With r2SCAN+D3(BJ), we obtain for a nanosheet of Mg2SeI2 in No. 164 (number of layers: 3) a CBM depth below vacuum of 3.30 eV. Calculations on a (1 1 0) slab of NaAuC2 in No. 123 (thickness t = 5.3 Å) with PBEsol+D3 (remark: doubtful: it includes the strain energy of another functional's geometry) yield a surface energy γ of 0.42 J m⁻².